Simulation summary

gadolinium niobate (C2/c), Te_Nb center, 1 in 4 by PBEsol → lattice parameter a 7.049 Å, b-axis lattice constant 11.04 Å, unit-cell edge length c 5.112 Å, mean distance between the dopant and its 4 nearest neighbours 1.968 Å, change in cell volume per atom 1.358 %